Relaxed structures from a DFT study of these cases:
- the reaction Al* + TMEDA(g) → Al(TMEDA)* (TMEDA = tetramethylethylenediamine) at a top Al atom (originally bonded to 3 F and 3 O) on fluorinated α-Al2O3(0001), with 10.2 F per nm²
- the reaction Al(TMEDA)* + 3 F* → Al vacancy + AlF3(TMEDA)(g) (TMEDA = tetramethylethylenediamine) at a top Al atom (originally bonded to 3 F and 3 O) on fluorinated α-Al2O3(0001), with 10.2 F per nm²
- the reaction Al* + 3 F* → Al vacancy + AlF3(g) at a top Al atom (originally bonded to 3 F and 3 O) on fluorinated α-Al2O3(0001), with 10.2 F per nm²
- the reaction Al* + 3 F* + TMEDA(g) → Al vacancy + AlF3(TMEDA)(g) (TMEDA = tetramethylethylenediamine) at a top Al atom (originally bonded to 3 F and 3 O) on fluorinated α-Al2O3(0001), with 10.2 F per nm²
- a top Al atom (originally bonded to 3 F and 3 O) carrying 1 TMEDA (TMEDA = tetramethylethylenediamine) on fluorinated α-Al2O3(0001), with 10.2 F per nm²

They can include metastable forms and reference structures, such as a clean host or a free molecule. Learned potentials proposed many of the starting structures, and made any amorphous part.

A slab (Al56C6F28H16N2O70), relaxed in r2SCAN+rVV10 with the first 42 atoms held:
178
Lattice="12.5758 0 0 -6.2879 10.891 0 0 0 30" pbc="T T F"
F 8.126 1.446 6.001
F 3.639 3.002 6.001
F -0.848 4.56 6
F 7.23 6.113 6.001
F 2.74 7.672 6
F -1.755 9.225 6
F 6.331 10.783 6
Al 0.031 0.167 7.603
Al 8.114 1.724 7.604
Al 3.624 3.28 7.603
Al -0.867 4.836 7.604
Al 7.217 6.391 7.604
Al 2.726 7.947 7.604
Al -1.766 9.503 7.603
F 8.436 0.029 8.319
F 3.944 1.584 8.319
F -0.547 3.14 8.318
F 7.538 4.697 8.318
F 3.046 6.253 8.318
F -1.445 7.808 8.318
F 6.639 9.364 8.318
O 11.106 0.622 8.385
O 1.325 1.072 8.357
O 6.614 2.178 8.385
O 9.409 2.628 8.357
O 2.123 3.734 8.385
O 4.918 4.184 8.357
O -2.368 5.29 8.385
O 0.427 5.74 8.357
O 5.716 6.846 8.385
O -4.065 7.295 8.357
O 1.225 8.402 8.385
O 4.02 8.852 8.357
O -3.267 9.957 8.384
O -0.472 10.407 8.357
Al 5.508 1.033 9.221
Al 1.017 2.589 9.221
Al 9.102 4.145 9.221
Al 4.61 5.701 9.221
Al 0.118 7.257 9.221
Al -4.372 8.813 9.221
Al 3.712 10.369 9.221
Al 2.669 0.477 9.542
Al 10.751 2.033 9.537
Al 6.249 3.582 9.546
Al -2.726 6.692 9.538
Al 5.359 8.246 9.537
Al 0.869 9.807 9.538
Al 1.763 5.133 9.551
O 4.3 0.104 10.473
O 6.817 0.517 10.486
O 9.616 0.903 10.467
O -0.204 1.672 10.466
O 2.324 2.083 10.491
O 5.12 2.45 10.477
O 7.878 3.228 10.454
O 10.414 3.646 10.484
O 0.623 4.012 10.485
O 3.381 4.78 10.466
O 5.912 5.197 10.472
O 8.715 5.571 10.471
O -1.106 6.338 10.469
O 1.421 6.754 10.49
O 4.22 7.125 10.467
O 6.987 7.891 10.459
O -3.061 8.305 10.482
O -0.263 8.685 10.477
O 2.499 9.439 10.467
O 5.02 9.861 10.486
O -4.75 10.239 10.466
Al 0.028 0.015 11.285
Al 8.087 1.575 11.281
Al 3.605 3.125 11.329
Al -0.892 4.688 11.316
Al 7.185 6.23 11.293
Al 2.715 7.777 11.297
Al -1.779 9.343 11.282
Al 5.378 1.043 11.848
Al 0.889 2.604 11.84
Al 8.946 4.176 11.814
Al 4.465 5.688 11.825
Al -0.004 7.244 11.819
Al -4.487 8.798 11.807
Al 3.599 10.357 11.793
O 8.39 0.141 12.632
O 11.198 0.499 12.609
O 1.078 0.952 12.649
O 6.698 2.038 12.64
O 9.193 2.533 12.6
O 4.686 4.052 12.619
O 7.428 4.802 12.635
O 0.2 5.606 12.638
O 5.765 6.74 12.611
O 8.303 7.153 12.627
O 1.285 8.301 12.639
O 6.587 9.475 12.627
O -3.186 9.845 12.613
O 3.857 1.662 12.66
O -0.639 3.227 12.697
O 2.177 3.601 12.662
O -2.308 5.142 12.671
O 2.96 6.361 12.672
O -1.506 7.911 12.659
O 3.805 8.71 12.653
O -0.67 10.279 12.709
Al 10.755 2.076 13.449
Al 2.678 0.538 13.543
Al 5.46 8.338 13.54
Al 0.976 9.905 13.519
Al 6.265 3.654 13.625
Al 1.802 5.202 13.646
Al -2.67 6.771 13.602
Al 8.066 1.62 13.884
Al -0.969 4.654 13.944
Al 7.098 6.221 13.876
Al 2.609 7.785 13.896
Al -1.876 9.314 13.867
Al 6.23 10.876 13.897
Al 3.486 3.074 13.953
F 7.018 0.401 14.702
O 9.67 1.143 14.7
F 5.077 2.719 14.699
O 7.66 3.106 14.742
O 5.985 5.131 14.742
F 8.693 5.68 14.689
O 6.782 7.753 14.722
O -2.999 8.223 14.726
O 5.09 9.724 14.697
F -2.227 10.79 14.74
O 2.433 1.888 14.782
F 0.572 4.298 14.767
O 3.174 4.635 14.782
O -1.319 6.199 14.78
O 1.494 6.697 14.76
F 4.15 7.24 14.84
O 2.294 9.33 14.787
O 10.516 3.512 14.95
F -0.333 8.834 14.851
O -4.794 10.469 14.861
O -0.39 1.483 14.977
Al 3.604 10.359 15.292
Al -4.534 8.738 15.434
Al 4.478 5.544 15.486
Al -0.024 7.122 15.484
Al 8.831 3.961 15.691
Al 1.347 1.094 15.931
Al 10.828 1.975 16.13
H 4.375 1.96 16.653
H 0.961 3.268 16.691
F 10.321 0.234 16.826
F 9.277 2.555 16.829
H 3.323 3.368 16.901
F 8.401 4.911 16.99
F 0.298 0.445 17.12
H -1.182 4.912 17.075
F 4.395 5.695 17.126
F -0.05 7.26 17.128
F -4.481 8.76 17.086
C 3.677 2.435 17.334
N 2.534 1.529 17.575
H -2.506 10.724 17.56
C 0.667 3.172 17.746
N -0.835 2.929 17.78
C -1.421 4.3 17.942
H 0.827 4.177 18.139
H 10.081 4.246 18.068
C 3.055 0.3 18.223
H 4.175 2.655 18.282
H -4.045 10.493 18.399
C 1.584 2.204 18.501
H -0.983 4.772 18.823
H 11.63 1.121 18.898
H 1.02 1.435 19.012
H 10.233 2.198 19.035
C 11.318 2.157 18.984
H 3.552 0.565 19.162
H 2.167 2.752 19.247
H -0.843 2.613 19.887

A slab (Al56C6F28H16N2O70), relaxed in r2SCAN+rVV10 with the first 42 atoms held:
178
Lattice="12.5758 0 0 -6.2879 10.891 0 0 0 30" pbc="T T F"
F 8.126 1.446 6.001
F 3.639 3.002 6.001
F -0.848 4.56 6
F 7.23 6.113 6.001
F 2.74 7.672 6
F -1.755 9.225 6
F 6.331 10.783 6
Al 0.031 0.167 7.603
Al 8.114 1.724 7.604
Al 3.624 3.28 7.603
Al -0.867 4.836 7.604
Al 7.217 6.391 7.604
Al 2.726 7.947 7.604
Al -1.766 9.503 7.603
F 8.436 0.029 8.319
F 3.944 1.584 8.319
F -0.547 3.14 8.318
F 7.538 4.697 8.318
F 3.046 6.253 8.318
F -1.445 7.808 8.318
F 6.639 9.364 8.318
O 11.106 0.622 8.385
O 1.325 1.072 8.357
O 6.614 2.178 8.385
O 9.409 2.628 8.357
O 2.123 3.734 8.385
O 4.918 4.184 8.357
O -2.368 5.29 8.385
O 0.427 5.74 8.357
O 5.716 6.846 8.385
O -4.065 7.295 8.357
O 1.225 8.402 8.385
O 4.02 8.852 8.357
O -3.267 9.957 8.384
O -0.472 10.407 8.357
Al 5.508 1.033 9.221
Al 1.017 2.589 9.221
Al 9.102 4.145 9.221
Al 4.61 5.701 9.221
Al 0.118 7.257 9.221
Al -4.372 8.813 9.221
Al 3.712 10.369 9.221
Al 2.667 0.473 9.545
Al 10.75 2.027 9.541
Al 6.25 3.581 9.547
Al 1.764 5.134 9.546
Al -2.727 6.694 9.537
Al 5.364 8.252 9.536
Al 0.866 9.808 9.542
O 4.301 0.11 10.473
O 6.815 0.519 10.491
O 9.614 0.904 10.473
O -0.204 1.67 10.471
O 2.322 2.083 10.487
O 5.119 2.452 10.482
O 7.874 3.226 10.457
O 10.411 3.639 10.486
O 0.619 4.012 10.481
O 3.386 4.781 10.46
O 5.915 5.199 10.473
O 8.716 5.569 10.468
O -1.101 6.332 10.473
O 1.421 6.749 10.493
O 4.223 7.128 10.461
O 6.991 7.892 10.451
O -3.056 8.303 10.478
O -0.266 8.682 10.478
O 2.496 9.443 10.465
O 5.016 9.868 10.487
O -4.75 10.244 10.467
Al 0.027 0.013 11.313
Al 8.082 1.571 11.293
Al 3.601 3.122 11.31
Al -0.898 4.68 11.305
Al 7.195 6.239 11.289
Al 2.719 7.787 11.285
Al -1.784 9.348 11.289
Al 0.887 2.595 11.826
Al 8.939 4.172 11.813
Al 4.486 5.689 11.807
Al -0.007 7.238 11.819
Al -4.476 8.813 11.812
Al 3.606 10.368 11.798
Al 5.361 1.042 11.864
O 8.386 0.136 12.641
O 11.194 0.506 12.645
O 9.17 2.527 12.601
O 2.184 3.622 12.624
O 4.694 4.051 12.619
O 7.43 4.803 12.637
O 2.977 6.367 12.647
O 5.77 6.74 12.602
O 8.311 7.157 12.623
O 1.284 8.287 12.632
O 3.802 8.711 12.649
O 6.579 9.476 12.59
O -3.166 9.843 12.605
O 1.073 0.977 12.671
O 3.842 1.661 12.687
O 6.683 2.038 12.666
O -0.635 3.208 12.714
O -2.304 5.146 12.651
O 0.209 5.575 12.657
O -1.498 7.9 12.667
O -0.667 10.275 12.708
Al 10.71 2.079 13.482
Al 5.48 8.347 13.515
Al 0.966 9.895 13.515
Al 6.281 3.66 13.646
Al 1.847 5.218 13.566
Al -2.663 6.776 13.61
Al 2.636 0.536 13.652
Al 8.048 1.621 13.912
Al 3.535 3.101 13.9
Al -0.998 4.636 13.918
Al 7.104 6.231 13.87
Al 2.605 7.772 13.884
Al -1.885 9.324 13.871
Al 6.294 10.865 13.956
F 7.008 0.388 14.712
O 9.641 1.131 14.732
F 5.069 2.743 14.743
O 3.18 4.654 14.745
O 5.991 5.142 14.744
F 8.694 5.685 14.677
O 1.483 6.649 14.73
O 6.788 7.753 14.711
O -2.974 8.21 14.748
O 5.107 9.708 14.677
F -2.212 10.823 14.736
O 2.39 2.025 14.772
O 7.668 3.124 14.773
F 0.631 4.102 14.795
O -1.295 6.16 14.784
F 4.134 7.242 14.838
F -0.328 8.821 14.84
O 2.275 9.301 14.778
O -4.751 10.41 14.751
O 10.482 3.491 14.855
O -0.414 1.439 15.056
Al 3.6 10.328 15.208
Al -4.529 8.779 15.407
Al 4.479 5.561 15.47
Al -0.02 7.111 15.484
Al 0.969 2.436 15.691
Al 8.896 3.991 15.668
Al 10.807 1.917 16.304
H 3.284 0.785 16.699
F -0.382 3.118 16.728
F 10.399 0.082 16.755
F 9.276 2.579 16.837
H 3.627 3.073 16.805
F 8.756 4.97 17.009
F 4.386 5.709 17.111
F 0.035 7.285 17.119
F -4.599 8.837 17.071
H 2.391 4.202 17.42
N 1.874 2.129 17.505
C 2.632 0.849 17.564
C 2.875 3.235 17.569
H -4.326 10.884 17.559
H 0.051 0.358 18.439
H 3.233 0.838 18.479
H 3.361 3.235 18.548
N 11.102 1.799 18.556
H -1.196 3.921 18.633
H 9.139 1.077 18.843
C 1.058 2.262 18.753
H 0.738 3.298 18.831
C -0.117 1.313 18.945
H 9.771 3.356 19.034
H 4.118 10.735 18.999
C -1.746 3.137 19.144
C 10.142 0.875 19.211
H 1.759 2.084 19.575
H -0.156 1.089 20.019
H -1.484 3.136 20.209
H 10.169 1.034 20.295

A slab (Al56C6F28H16N2O70), relaxed in r2SCAN+rVV10 with the first 42 atoms held:
178
Lattice="12.5758 0 0 -6.2879 10.891 0 0 0 30" pbc="T T F"
F 8.126 1.446 6.001
F 3.639 3.002 6.001
F -0.848 4.56 6
F 7.23 6.113 6.001
F 2.74 7.672 6
F -1.755 9.225 6
F 6.331 10.783 6
Al 0.031 0.167 7.603
Al 8.114 1.724 7.604
Al 3.624 3.28 7.603
Al -0.867 4.836 7.604
Al 7.217 6.391 7.604
Al 2.726 7.947 7.604
Al -1.766 9.503 7.603
F 8.436 0.029 8.319
F 3.944 1.584 8.319
F -0.547 3.14 8.318
F 7.538 4.697 8.318
F 3.046 6.253 8.318
F -1.445 7.808 8.318
F 6.639 9.364 8.318
O 11.106 0.622 8.385
O 1.325 1.072 8.357
O 6.614 2.178 8.385
O 9.409 2.628 8.357
O 2.123 3.734 8.385
O 4.918 4.184 8.357
O -2.368 5.29 8.385
O 0.427 5.74 8.357
O 5.716 6.846 8.385
O -4.065 7.295 8.357
O 1.225 8.402 8.385
O 4.02 8.852 8.357
O -3.267 9.957 8.384
O -0.472 10.407 8.357
Al 5.508 1.033 9.221
Al 1.017 2.589 9.221
Al 9.102 4.145 9.221
Al 4.61 5.701 9.221
Al 0.118 7.257 9.221
Al -4.372 8.813 9.221
Al 3.712 10.369 9.221
Al 2.666 0.472 9.547
Al 10.751 2.027 9.54
Al 6.251 3.582 9.547
Al 1.765 5.134 9.543
Al -2.729 6.695 9.537
Al 5.365 8.252 9.538
Al 0.866 9.808 9.541
O 4.3 0.11 10.473
O 6.815 0.52 10.492
O 9.615 0.903 10.473
O -0.204 1.669 10.47
O 2.323 2.084 10.489
O 5.121 2.453 10.484
O 7.872 3.228 10.454
O 10.412 3.637 10.481
O 0.621 4.012 10.477
O 3.388 4.781 10.461
O 5.915 5.2 10.479
O 8.713 5.57 10.467
O -1.098 6.333 10.467
O 1.423 6.746 10.489
O 4.225 7.128 10.464
O 6.989 7.892 10.454
O -3.058 8.303 10.477
O -0.268 8.683 10.476
O 2.497 9.443 10.463
O 5.016 9.871 10.492
O -4.752 10.244 10.471
Al 0.026 0.016 11.322
Al 8.083 1.574 11.291
Al 3.604 3.123 11.312
Al -0.897 4.678 11.294
Al 7.196 6.241 11.299
Al 2.718 7.787 11.277
Al -1.787 9.347 11.289
Al 0.888 2.592 11.826
Al 8.941 4.175 11.812
Al 4.496 5.686 11.809
Al -0.015 7.235 11.814
Al -4.481 8.816 11.815
Al 3.612 10.371 11.798
Al 5.36 1.045 11.865
O 8.385 0.127 12.639
O 9.16 2.524 12.588
O 2.183 3.623 12.628
O 4.695 4.05 12.626
O 7.437 4.799 12.648
O -2.297 5.164 12.621
O 2.982 6.359 12.646
O 5.774 6.737 12.618
O 8.307 7.162 12.626
O 1.281 8.276 12.615
O 6.571 9.474 12.599
O -3.168 9.844 12.605
O 11.196 0.515 12.661
O 1.069 0.975 12.673
O 3.84 1.659 12.688
O 6.685 2.036 12.672
O -0.623 3.205 12.71
O 0.214 5.573 12.653
O -1.501 7.903 12.664
O 3.802 8.712 12.656
O -0.672 10.276 12.705
Al 10.691 2.108 13.492
Al 5.483 8.342 13.531
Al 0.955 9.883 13.497
Al 1.853 5.215 13.557
Al -2.668 6.777 13.614
Al 2.629 0.534 13.657
Al 6.299 3.653 13.661
Al 8.054 1.607 13.912
Al 3.537 3.089 13.901
Al -1.006 4.653 13.893
Al 7.121 6.227 13.89
Al 2.598 7.757 13.867
Al -1.89 9.328 13.873
Al 6.294 10.861 13.968
F 7.014 0.374 14.707
O 9.657 1.12 14.714
F 5.08 2.73 14.731
F 8.707 5.7 14.678
O 1.486 6.634 14.724
O 6.793 7.752 14.736
O 5.095 9.708 14.701
O -4.747 10.398 14.743
F -2.217 10.827 14.742
O 2.363 2.023 14.757
O 7.694 3.094 14.806
O 10.485 3.518 14.765
F 0.604 4.11 14.842
O 3.176 4.638 14.764
O 5.999 5.132 14.752
O -1.29 6.17 14.772
F 4.133 7.237 14.835
O -2.97 8.212 14.753
F -0.334 8.818 14.838
O 2.235 9.269 14.754
Al 3.546 10.306 15.14
O -0.367 1.377 15.155
Al -4.514 8.786 15.418
Al 4.487 5.559 15.46
Al -0.015 7.112 15.476
Al 0.971 2.512 15.694
Al 8.982 3.9 15.687
Al 10.937 1.656 16.47
H 3.883 3.044 16.663
F -0.474 3.035 16.806
F 3.819 10.858 16.767
H 3.549 1.329 16.92
F 9.507 2.532 16.916
F 8.751 4.885 17.004
F 4.389 5.714 17.103
F 0.059 7.266 17.114
F -4.554 8.931 17.083
C 3.42 2.328 17.327
H 2.34 4.709 17.263
N 1.969 2.642 17.469
H 6.346 10.193 17.793
C 1.872 4.042 17.982
H 1.62 0.666 18.097
H 0.838 4.338 18.12
H 3.893 2.407 18.309
N 11.573 1.057 18.455
C 1.481 1.671 18.505
H 4.766 9.89 18.515
C 5.657 10.502 18.577
H 9.532 0.729 18.923
H 2.418 4.12 18.925
C 0.088 1.856 19.082
H -0.211 2.9 19.091
C 10.377 1.286 19.315
H 2.182 1.762 19.341
H 10.131 2.346 19.328
H 6.132 10.334 19.548
H 0.141 1.53 20.127
H 10.593 0.946 20.333
